When CdCl2-type NiI2 (R-3m) (start: HSE06) is calculated with spin-polarised G₀W₀@HSE06, the margin from the conduction edge up to the lowest empty d level by G0W0 from HSE06 is 0.00 eV.